| Formula | System | Theory | Remark | Average Ta bond length [Å] | d_min of Ta bonds [Å] | Effective coordination number (ECN) of tantalum | Greatest distance of any Ta atom from its ideal site [Å] | Greatest distance of any O atom from its ideal site [Å] |
|---|---|---|---|---|---|---|---|---|
| SrTiO3 (perovskite, 8 f.u. cell, 2 Na in place of Sr, 2 Ta in place of Ti) | one SQS realization, zero-stress geometry, s.g. Cm | r2SCAN+rVV10 | not checked against measurements | 1.974 | 1.959 | 6 | 0.04 | 0.41 |